Simulation summary

aqueous cleavage of the Si-O bond of Si(OSiH3)2(O⁻)-OSiH3 (a cluster model of SiO2 in an alkali) by HF with H3O⁺, 3 further explicit waters, etchant at 1 mol/L, its parts already together, associative path by LC-ωPBE-D3(BJ)/SMD//B3LYP-D4 (remark: this method missed its lab check; in ωB97M-V/SMD it lies below a neighboring minimum, so is no barrier from that side) => ΔG‡(TS2, H transfer) measured from the separated reactants at 25 °C -47.8 kJ/mol, Gibbs energy ΔG of the Si–O bond-breaking transition state TS3 at 25 °C referenced to infinitely separated reactants -40.8 kJ/mol
Si–O bond cleavage in Si(OH)F2-OSiH3 (a cluster model of SiO2) by HF in aqueous solution, 2 further explicit waters, etchant at 1 mol/L, associative path by ωB97M-V/C-PCM//B3LYP-D4 (remark: this method missed its lab check; in ωB97M-V/SMD it lies below a neighboring minimum, so is no barrier from that side) => ΔG‡(TS2, H transfer) measured from the separated reactants at 25 °C 33.3 kJ/mol
the aqueous cleavage of the Si-N bond of Si(OH)3-NHSi(CH3)3 (a cluster model of SiCN) by water (helped by H3PO4), 3 further explicit waters, etchant at 1 mol/L, associative path by PBE0-D3(BJ)/SMD//B3LYP-D4 (remark: this method missed its lab check; in ωB97M-V/SMD it lies below a neighboring minimum, so is no barrier from that side) => ΔG‡(TS2, H transfer) measured from the separated reactants at 25 °C 12.7 kJ/mol
Si-H bond cleavage in SiH(GeH3)F-H (SiGe cluster model) by aqueous OH⁻, 3 further explicit waters, etchant at 1 mol/L, associative path by r2SCAN-D4/SMD//B3LYP-D4 (remark: this method missed its lab check; no saddle was found, so a constrained structure stands in for it) => Gibbs energy of the Si–H cleavage transition state (TS2) at 25 °C measured from the reactants at infinite separation 13.3 kJ/mol
aqueous etch step in which acetic acid breaks the Al-N bond of the AlN model cluster Al(OH)2(H2O)-NHAl(OH)2(H2O), 3 further explicit waters, etchant at 1 mol/L, a path on which the metal first binds the new group by PBE0-D3(BJ)/SMD//B3LYP-D4 (remark: this method missed its lab check; no saddle was found, so a constrained structure stands in for it; includes the metal's uptake of water; the metal may hold too few waters; forms with a further bridge, which can be much lower, were left out) => Gibbs energy of the Al–N cleavage transition state (TS2) at 25 °C measured from the reactants at infinite separation 27.4 kJ/mol
Ta2O5 etching in water (cluster TaO(OH)2-OTaO(OH)2, Ta-O bond broken by 2 HF), 3 further explicit waters, etchant at 1 mol/L, its parts already together, a path on which the metal first binds the new group by ωB97M-V/C-PCM//B3LYP-D4 (remark: this method missed its lab check; includes the metal's uptake of water; the metal may hold too few waters; forms with a further bridge, which can be much lower, were left out) => Gibbs free energy of TS2 (Ta–F bond formation with H transfer) relative to the separated reactants at 25 °C -153.2 kJ/mol, ΔG(IM2) relative to isolated reactants (bond unbroken, new metal-bound group other than H₂O, T = 25 °C) -228.9 kJ/mol
reaction of the F⁻ anion with SiH2(GeH3)–GeH3 (model compound for SiGe) that cleaves the Si–Ge linkage in water, 4 further explicit waters, etchant at 1 mol/L, associative path by ωB97M-V/C-PCM//B3LYP-D4 (remark: this method missed its lab check; no saddle was found, so a constrained structure stands in for it) => Gibbs energy of the Si–Ge cleavage transition state (TS2) at 25 °C measured from the reactants at infinite separation 62.1 kJ/mol, ΔG(TS3, Si–O formation) vs. separated reactants at 25 °C 66.0 kJ/mol
cleavage of Si-O in Si(CH2NH2)(OH)2-OSiH3 by the HF/H3O⁺ pair in water, Si(CH2NH2)(OH)2-OSiH3 being a cluster model of either a low-k film or a silane monolayer, 3 further explicit waters, etchant at 1 mol/L, its parts already together, associative path by r2SCAN-D4/SMD//B3LYP-D4 (remark: this method missed its lab check; in ωB97M-V/SMD it lies below a neighboring minimum, so is no barrier from that side) => ΔG‡(TS2, H transfer) measured from the separated reactants at 25 °C -45.1 kJ/mol
splitting of Si(CH3)F2–OSiH3 (a cluster mimicking low-k organosilica) at the Si–O bond by HF2⁻ under aqueous conditions, 3 further explicit waters, etchant at 1 mol/L, associative path by LC-ωPBE-D3(BJ)/SMD//B3LYP-D4 (remark: this method missed its lab check; the vibrations don't confirm a saddle) => ΔG‡(TS2, H transfer) measured from the separated reactants at 25 °C 46.4 kJ/mol, Gibbs energy ΔG of the Si–O bond-breaking transition state TS3 at 25 °C referenced to infinitely separated reactants 60.3 kJ/mol
In–P bond cleavage in In(OH)2(H2O)-PH2 (a cluster model of InP) by OH⁻ in aqueous solution, no further explicit waters, etchant at 1 mol/L, hydrolysis by DLPNO-CCSD(T)/CBS//B3LYP-D4 plus ωB97M-V/SMD solvation (remark: this method missed its lab check; in ωB97M-V/SMD it lies below a neighboring minimum, so is no barrier from that side; includes the metal's uptake of water; the metal may hold too few waters; with so few waters the separated reactants lie too high, so the etchant seems too reactive) => ΔG‡(TS2, H transfer) measured from the separated reactants at 25 °C 16.0 kJ/mol
the aqueous cleavage of the Hf-O bond of Hf(OH)3-OSi(OH)3 (a cluster model of a silicate of Hf) by HF2⁻, 3 further explicit waters, etchant at 1 mol/L, a path on which the metal first binds the new group by ωB97M-V/SMD//B3LYP-D4 (remark: this method missed its lab check; includes the metal's uptake of water; the metal may hold too few waters; forms with a further bridge, which can be much lower, were left out) => Gibbs free energy of TS2 (Hf–F bond formation) relative to the separated reactants at 25 °C -63.1 kJ/mol
Si–O bond cleavage in Si(OH)3-OSi(OSiH3)3 (a cluster model of SiO2) by HF2⁻ in aqueous solution, 3 further explicit waters, etchant at 1 mol/L, associative path by r2SCAN-D4/SMD//B3LYP-D4 (remark: this method missed its lab check; in ωB97M-V/SMD it lies below a neighboring minimum, so is no barrier from that side) => ΔG‡(TS2, H transfer) measured from the separated reactants at 25 °C 19.9 kJ/mol
the aqueous cleavage of the Si-Si bond of SiF3-SiF3 (a cluster model of silicon) by HF, 3 further explicit waters, etchant at 1 mol/L, associative path by PBE0-D3(BJ)/SMD//B3LYP-D4 (remark: this method missed its lab check; no saddle was found, so a constrained structure stands in for it) => ΔG‡ of TS2 (Si–Si scission, 25 °C) measured from the separated reactants 46.8 kJ/mol
ZrO2 etching in water (cluster Zr(OH)3-OZr(OH)3, Zr-O bond broken by 2 HF), 3 further explicit waters, etchant at 1 mol/L, its parts already together, a path on which the metal first binds the new group by LC-ωPBE-D3(BJ)/SMD//B3LYP-D4 (remark: this method missed its lab check; the vibrations don't confirm a saddle; includes the metal's uptake of water; the metal may hold too few waters; forms with a further bridge, which can be much lower, were left out) => ΔG‡(TS2, H transfer) measured from the separated reactants at 25 °C -109.4 kJ/mol
reaction Si(OSiH3)3-OSiH3 + HF + HCl (aq, Si-O cleavage, SiO2 cluster model), 3 further explicit waters, etchant at 1 mol/L, its parts already together, associative path by ωB97M-V/C-PCM//B3LYP-D4 (remark: this method missed its lab check; in ωB97M-V/SMD it lies below a neighboring minimum, so is no barrier from that side) => ΔG‡(TS2, H transfer) measured from the separated reactants at 25 °C 69.6 kJ/mol
Si-Sn bond oxidation in an aqueous medium with HO2⁻ as the oxidant (SiGeSn represented by a SiH3-SnH3 cluster), 3 further explicit waters, etchant at 1 mol/L, multistep oxidation by DLPNO-CCSD(T)/CBS//B3LYP-D4 plus ωB97M-V/SMD solvation (remark: this method missed its lab check; no saddle was found, so a constrained structure stands in for it; in ωB97M-V/SMD it lies below a neighboring minimum, so is no barrier from that side) => Gibbs energy of the Si–Sn cleavage transition state (TS2) at 25 °C measured from the reactants at infinite separation 19.3 kJ/mol
the aqueous cleavage of the Ge-O bond of Ge(OH)3-OGe(OH)3 (a cluster model of GeO2) by F⁻, no further explicit waters, etchant at 1 mol/L, associative path by ωB97M-V/SMD//B3LYP-D4 (remark: this method missed its lab check; the vibrations don't confirm a saddle; with so few waters the separated reactants lie too high, so the etchant seems too reactive) => Gibbs energy of the Ge–O cleavage transition state (TS2) at 25 °C measured from the reactants at infinite separation -17.2 kJ/mol
aqueous hydrolysis of the Si-N bond of Si(OSiH3)(NH2)2-NHSiH3 (SiON cluster model) assisted by NH3, 3 further explicit waters, etchant at 1 mol/L, associative path by ωB97M-V/SMD//B3LYP-D4 (remark: this method missed its lab check; in ωB97M-V/SMD it lies below a neighboring minimum, so is no barrier from that side) => ΔG‡(TS2, H transfer) measured from the separated reactants at 25 °C 47.6 kJ/mol, ΔG(separated reactants → H-transfer TS3) at 25 °C 44.9 kJ/mol, Gibbs energy of the hydrogen-transfer transition state TS5 referenced to infinitely separated reactants at 25 °C 40.4 kJ/mol
the aqueous cleavage of the W-O bond of WO2(OH)-OWO2OH (a cluster model of WO3) by Cl⁻, 3 further explicit waters, etchant at 1 mol/L, a path on which the metal first binds the new group by r2SCAN-D4/SMD//B3LYP-D4 (remark: this method missed its lab check; no saddle was found, so a constrained structure stands in for it; includes the metal's uptake of water; the metal may hold too few waters; forms with a further bridge, which can be much lower, were left out) => Gibbs energy of the W–O cleavage transition state (TS2) at 25 °C measured from the reactants at infinite separation -13.8 kJ/mol
the aqueous cleavage of the Si-N bond of SiF3-NHCH3 (a cluster model of SiCN) by water, 3 further explicit waters, in pure water, associative path by LC-ωPBE-D3(BJ)/SMD//B3LYP-D4 (remark: this method missed its lab check; a structure keeps a stray imaginary mode) => ΔG‡(TS2, H transfer) measured from the separated reactants at 25 °C 13.7 kJ/mol
reaction of aqueous HF2⁻ with Si(SiH3)3-Br (a cluster model of Si after halogen etching) that breaks the Si-Br bond, 1 further explicit water, etchant at 1 mol/L, associative path by PBE0-D3(BJ)/SMD//B3LYP-D4 (remark: this method missed its lab check; no saddle was found, so a constrained structure stands in for it; with so few waters the separated reactants lie too high, so the etchant seems too reactive) => Gibbs energy of the Si–Br cleavage transition state (TS2) at 25 °C measured from the reactants at infinite separation 0.8 kJ/mol
reaction Si(OSiH3)(OH)F-OSiH3 + HF + HCl (aq, Si-O cleavage, SiO2 cluster model), 3 further explicit waters, etchant at 1 mol/L, its parts already together, associative path by PBE0-D3(BJ)/SMD//B3LYP-D4 (remark: this method missed its lab check; in ωB97M-V/SMD it lies below a neighboring minimum, so is no barrier from that side) => ΔG‡(TS2, H transfer) measured from the separated reactants at 25 °C 41.6 kJ/mol
aqueous cleavage of the Si-Si bond of SiF-Si at a corner of a ten-atom cage cut from silicon and capped with H, as on a (111) face (a cluster model of silicon) by acid hydrolysis with H3O⁺, 3 further explicit waters, etchant at 1 mol/L, associative path by ωB97M-V/SMD//B3LYP-D4 (remark: this method missed its lab check; no saddle was found, so a constrained structure stands in for it; probably too high, as the hydronium must stay beside the bond) => free energy of the second transition state (Si–Si bond breaking with hydrogen transfer) with respect to the isolated reactants at 25 °C 165.0 kJ/mol
aqueous Si-Br scission on post-halogen-etch Si (Si(SiH3)3-Br cluster) with F⁻ as the attacking species, 3 further explicit waters, etchant at 1 mol/L, associative path by r2SCAN-D4/SMD//B3LYP-D4 (remark: this method missed its lab check; no saddle was found, so a constrained structure stands in for it) => Gibbs energy of the Si–Br cleavage transition state (TS2) at 25 °C measured from the reactants at infinite separation -28.0 kJ/mol